{"compound": "wurtzite BeO", "space_group": "P63mc", "system": "S migration by the vacancy mechanism, path: the lowest for long-range travel within one plane, on O's site, paired with a vacancy of O, charge +2", "method": "DFT-r2SCAN", "remark": "a rival form or path lies close; not checked against measurements", "lowest principal component of the activation elastic dipole tensor, transition state minus the orientation average of the ground state (positive if the crystal expands) [eV]": -8.6, "second-largest eigenvalue of the migration dipole tensor P_sad − ⟨Pgs⟩, ground state averaged over its orientations, positive sign for dilation [eV]": 1.8, "ΔP_max, largest principal elastic dipole of the transition state after subtracting the orientation-averaged ground-state dipole (positive for dilatation of the crystal) [eV]": 11.4}
{"compound": "cubic BAs", "space_group": "No. 216", "system": "migration of the Ti interstitial, path: the lowest for long-range travel, charge +1", "method": "DFT-PBEsol", "remark": "a change of spin could lower the barrier; not checked against measurements", "lowest principal component of the activation elastic dipole tensor, transition state minus the orientation average of the ground state (positive if the crystal expands) [eV]": -6.0, "second-largest eigenvalue of the migration dipole tensor P_sad − ⟨Pgs⟩, ground state averaged over its orientations, positive sign for dilation [eV]": 9.2, "ΔP_max, largest principal elastic dipole of the transition state after subtracting the orientation-averaged ground-state dipole (positive for dilatation of the crystal) [eV]": 13.3}
{"compound": "cassiterite (SnO2)", "system": "migration of the Ag interstitial, path: the lowest for long-range travel along one line, charge +1", "method": "DFT-PBEsol", "remark": "not checked against measurements", "lowest principal component of the activation elastic dipole tensor, transition state minus the orientation average of the ground state (positive if the crystal expands) [eV]": -0.4, "second-largest eigenvalue of the migration dipole tensor P_sad − ⟨Pgs⟩, ground state averaged over its orientations, positive sign for dilation [eV]": 1.4, "ΔP_max, largest principal elastic dipole of the transition state after subtracting the orientation-averaged ground-state dipole (positive for dilatation of the crystal) [eV]": 4.4}
{"compound": "α-Al2O3", "space_group": "No. 167", "system": "migration of the S_O–Vac_O pair, path: the lowest for long-range travel within one plane, charge 0", "method": "DFT-r2SCAN", "remark": "a rival form or path lies close; a doubtful electronic state; not checked against measurements", "lowest principal component of the activation elastic dipole tensor, transition state minus the orientation average of the ground state (positive if the crystal expands) [eV]": 1.0, "second-largest eigenvalue of the migration dipole tensor P_sad − ⟨Pgs⟩, ground state averaged over its orientations, positive sign for dilation [eV]": 10.4, "ΔP_max, largest principal elastic dipole of the transition state after subtracting the orientation-averaged ground-state dipole (positive for dilatation of the crystal) [eV]": 11.5}
{"compound": "ZnTe", "space_group": "F-43m", "system": "O migration by the interstitial mechanism, path: the lowest for long-range travel, charge -2", "method": "DFT-PBEsol", "remark": "not checked against measurements", "lowest principal component of the activation elastic dipole tensor, transition state minus the orientation average of the ground state (positive if the crystal expands) [eV]": -9.9, "second-largest eigenvalue of the migration dipole tensor P_sad − ⟨Pgs⟩, ground state averaged over its orientations, positive sign for dilation [eV]": -6.8, "ΔP_max, largest principal elastic dipole of the transition state after subtracting the orientation-averaged ground-state dipole (positive for dilatation of the crystal) [eV]": 5.1}
{"compound": "zinc blende GaP", "system": "migration of the Au interstitial, path: the lowest for long-range travel, charge -1", "method": "DFT-PBEsol", "remark": "a rival form or path lies close; not checked against measurements", "lowest principal component of the activation elastic dipole tensor, transition state minus the orientation average of the ground state (positive if the crystal expands) [eV]": -6.3, "second-largest eigenvalue of the migration dipole tensor P_sad − ⟨Pgs⟩, ground state averaged over its orientations, positive sign for dilation [eV]": -1.0, "ΔP_max, largest principal elastic dipole of the transition state after subtracting the orientation-averaged ground-state dipole (positive for dilatation of the crystal) [eV]": 5.5}
{"compound": "rhombohedral perovskite AlLaO3", "system": "migration of the P interstitial, path: the lowest for long-range travel, charge -1", "method": "DFT-r2SCAN", "remark": "rough, as the host's stress is far from linear; depends on the cell's size; a rival form or path lies close; not checked against measurements", "lowest principal component of the activation elastic dipole tensor, transition state minus the orientation average of the ground state (positive if the crystal expands) [eV]": -0.2, "second-largest eigenvalue of the migration dipole tensor P_sad − ⟨Pgs⟩, ground state averaged over its orientations, positive sign for dilation [eV]": 6.6, "ΔP_max, largest principal elastic dipole of the transition state after subtracting the orientation-averaged ground-state dipole (positive for dilatation of the crystal) [eV]": 16.3}
{"compound": "cubic Sc2O3", "system": "migration of the Co interstitial, path: the lowest for long-range travel, charge +1", "method": "DFT-HSE06", "remark": "the supercell may bias an open shell's anisotropy; not checked against measurements", "lowest principal component of the activation elastic dipole tensor, transition state minus the orientation average of the ground state (positive if the crystal expands) [eV]": -3.0, "second-largest eigenvalue of the migration dipole tensor P_sad − ⟨Pgs⟩, ground state averaged over its orientations, positive sign for dilation [eV]": 8.0, "ΔP_max, largest principal elastic dipole of the transition state after subtracting the orientation-averaged ground-state dipole (positive for dilatation of the crystal) [eV]": 9.7}
{"compound": "HfSiO4", "space_group": "No. 141", "system": "migration of the Al interstitial, path: the lowest for long-range travel, charge +1", "method": "DFT-HSE06", "remark": "a rival form or path lies close; not checked against measurements", "lowest principal component of the activation elastic dipole tensor, transition state minus the orientation average of the ground state (positive if the crystal expands) [eV]": -14.9, "second-largest eigenvalue of the migration dipole tensor P_sad − ⟨Pgs⟩, ground state averaged over its orientations, positive sign for dilation [eV]": -2.1, "ΔP_max, largest principal elastic dipole of the transition state after subtracting the orientation-averaged ground-state dipole (positive for dilatation of the crystal) [eV]": 8.2}
{"compound": "bcc Ta", "system": "migration of the Zr_Ta–Vac_Ta pair, path: the lowest for long-range travel", "method": "RPBE", "remark": "the same calculation in PBEsol missed its lab check", "lowest principal component of the activation elastic dipole tensor, transition state minus the orientation average of the ground state (positive if the crystal expands) [eV]": -0.8, "second-largest eigenvalue of the migration dipole tensor P_sad − ⟨Pgs⟩, ground state averaged over its orientations, positive sign for dilation [eV]": 0.6, "ΔP_max, largest principal elastic dipole of the transition state after subtracting the orientation-averaged ground-state dipole (positive for dilatation of the crystal) [eV]": 2.6}
{"compound": "cubic Y2O3", "system": "migration of the Pd interstitial, path: the lowest for long-range travel, charge +2", "method": "DFT-HSE06", "remark": "a change of spin could lower the barrier; the supercell may bias an open shell's anisotropy; not checked against measurements", "lowest principal component of the activation elastic dipole tensor, transition state minus the orientation average of the ground state (positive if the crystal expands) [eV]": -4.6, "second-largest eigenvalue of the migration dipole tensor P_sad − ⟨Pgs⟩, ground state averaged over its orientations, positive sign for dilation [eV]": 6.7, "ΔP_max, largest principal elastic dipole of the transition state after subtracting the orientation-averaged ground-state dipole (positive for dilatation of the crystal) [eV]": 9.2}
{"compound": "Si2N2O", "space_group": "Cmc21", "system": "V migration by the interstitial mechanism, path: the lowest for long-range travel along one line, charge +2", "method": "DFT-r2SCAN", "remark": "a rival form or path lies close; the supercell may bias an open shell's anisotropy; not checked against measurements", "lowest principal component of the activation elastic dipole tensor, transition state minus the orientation average of the ground state (positive if the crystal expands) [eV]": 2.5, "second-largest eigenvalue of the migration dipole tensor P_sad − ⟨Pgs⟩, ground state averaged over its orientations, positive sign for dilation [eV]": 4.9, "ΔP_max, largest principal elastic dipole of the transition state after subtracting the orientation-averaged ground-state dipole (positive for dilatation of the crystal) [eV]": 11.8}
{"compound": "diamond (C)", "system": "migration of the Mo interstitial, path: the lowest for long-range travel, charge 0", "method": "DFT-HSE06", "remark": "the same calculation in r2SCAN missed its lab check", "lowest principal component of the activation elastic dipole tensor, transition state minus the orientation average of the ground state (positive if the crystal expands) [eV]": -24.8, "second-largest eigenvalue of the migration dipole tensor P_sad − ⟨Pgs⟩, ground state averaged over its orientations, positive sign for dilation [eV]": 7.9, "ΔP_max, largest principal elastic dipole of the transition state after subtracting the orientation-averaged ground-state dipole (positive for dilatation of the crystal) [eV]": 29.2}
{"compound": "B1 ZrN", "system": "migration of the Pt_Zr–Vac_Zr pair, path: the lowest for long-range travel", "method": "RPBE", "remark": "not checked against measurements", "lowest principal component of the activation elastic dipole tensor, transition state minus the orientation average of the ground state (positive if the crystal expands) [eV]": -1.7, "second-largest eigenvalue of the migration dipole tensor P_sad − ⟨Pgs⟩, ground state averaged over its orientations, positive sign for dilation [eV]": 4.7, "ΔP_max, largest principal elastic dipole of the transition state after subtracting the orientation-averaged ground-state dipole (positive for dilatation of the crystal) [eV]": 15.1}
{"compound": "zinc blende AlAs", "system": "migration of the Ge_Al–Vac_Al pair, path: the lowest for long-range travel, charge -2", "method": "DFT-r2SCAN", "remark": "not checked against measurements", "lowest principal component of the activation elastic dipole tensor, transition state minus the orientation average of the ground state (positive if the crystal expands) [eV]": -3.4, "second-largest eigenvalue of the migration dipole tensor P_sad − ⟨Pgs⟩, ground state averaged over its orientations, positive sign for dilation [eV]": -1.1, "ΔP_max, largest principal elastic dipole of the transition state after subtracting the orientation-averaged ground-state dipole (positive for dilatation of the crystal) [eV]": 5.4}
{"compound": "zinc-blende SiGe", "space_group": "F-43m", "system": "V migration by the interstitial mechanism, an ordered alloy, path: the lowest for long-range travel, charge 0", "method": "DFT-HSE06", "remark": "a change of spin could lower the barrier; not checked against measurements", "lowest principal component of the activation elastic dipole tensor, transition state minus the orientation average of the ground state (positive if the crystal expands) [eV]": 3.3, "second-largest eigenvalue of the migration dipole tensor P_sad − ⟨Pgs⟩, ground state averaged over its orientations, positive sign for dilation [eV]": 6.1, "ΔP_max, largest principal elastic dipole of the transition state after subtracting the orientation-averaged ground-state dipole (positive for dilatation of the crystal) [eV]": 9.9}
{"compound": "cubic BN", "system": "migration of the Ca_B–Vac_B pair, path: the lowest for long-range travel, charge -4", "method": "DFT-HSE06", "remark": "not checked against measurements", "lowest principal component of the activation elastic dipole tensor, transition state minus the orientation average of the ground state (positive if the crystal expands) [eV]": -26.1, "second-largest eigenvalue of the migration dipole tensor P_sad − ⟨Pgs⟩, ground state averaged over its orientations, positive sign for dilation [eV]": 1.2, "ΔP_max, largest principal elastic dipole of the transition state after subtracting the orientation-averaged ground-state dipole (positive for dilatation of the crystal) [eV]": 26.0}
{"compound": "anatase (TiO2)", "system": "migration of the Ni interstitial, path: the lowest for long-range travel, charge +2", "method": "DFT-HSE06", "remark": "a rival form or path lies close; the supercell may bias an open shell's anisotropy; not checked against measurements", "lowest principal component of the activation elastic dipole tensor, transition state minus the orientation average of the ground state (positive if the crystal expands) [eV]": -6.2, "second-largest eigenvalue of the migration dipole tensor P_sad − ⟨Pgs⟩, ground state averaged over its orientations, positive sign for dilation [eV]": 2.7, "ΔP_max, largest principal elastic dipole of the transition state after subtracting the orientation-averaged ground-state dipole (positive for dilatation of the crystal) [eV]": 5.8}
{"compound": "cuprite Cu2O", "system": "migration of the Pd interstitial, path: the lowest for long-range travel, charge 0", "method": "DD-r2SCAN", "remark": "a rival form or path lies close; not checked against measurements", "lowest principal component of the activation elastic dipole tensor, transition state minus the orientation average of the ground state (positive if the crystal expands) [eV]": -4.8, "second-largest eigenvalue of the migration dipole tensor P_sad − ⟨Pgs⟩, ground state averaged over its orientations, positive sign for dilation [eV]": -3.8, "ΔP_max, largest principal elastic dipole of the transition state after subtracting the orientation-averaged ground-state dipole (positive for dilatation of the crystal) [eV]": 2.7}
{"compound": "CaF2", "space_group": "No. 225", "system": "migration of the Sn interstitial, path: the lowest for long-range travel, charge 0", "method": "DFT-r2SCAN", "remark": "depends on the cell's size; a rival form or path lies close; not checked against measurements", "lowest principal component of the activation elastic dipole tensor, transition state minus the orientation average of the ground state (positive if the crystal expands) [eV]": -5.6, "second-largest eigenvalue of the migration dipole tensor P_sad − ⟨Pgs⟩, ground state averaged over its orientations, positive sign for dilation [eV]": 0.7, "ΔP_max, largest principal elastic dipole of the transition state after subtracting the orientation-averaged ground-state dipole (positive for dilatation of the crystal) [eV]": 16.1}
{"compound": "3C-SiC", "system": "migration of the P_Si–Vac_Si pair, path: the lowest for long-range travel, charge 0", "method": "DFT-PBEsol", "remark": "a rival form or path lies close; not checked against measurements", "lowest principal component of the activation elastic dipole tensor, transition state minus the orientation average of the ground state (positive if the crystal expands) [eV]": -1.2, "second-largest eigenvalue of the migration dipole tensor P_sad − ⟨Pgs⟩, ground state averaged over its orientations, positive sign for dilation [eV]": 14.0, "ΔP_max, largest principal elastic dipole of the transition state after subtracting the orientation-averaged ground-state dipole (positive for dilatation of the crystal) [eV]": 24.2}
{"compound": "rutile GeO2", "space_group": "P42/mnm", "system": "Ti migration by the interstitial mechanism, path: the lowest for long-range travel along one line, charge +2", "method": "DD-r2SCAN", "remark": "not checked against measurements", "lowest principal component of the activation elastic dipole tensor, transition state minus the orientation average of the ground state (positive if the crystal expands) [eV]": -27.5, "second-largest eigenvalue of the migration dipole tensor P_sad − ⟨Pgs⟩, ground state averaged over its orientations, positive sign for dilation [eV]": -18.1, "ΔP_max, largest principal elastic dipole of the transition state after subtracting the orientation-averaged ground-state dipole (positive for dilatation of the crystal) [eV]": 2.5}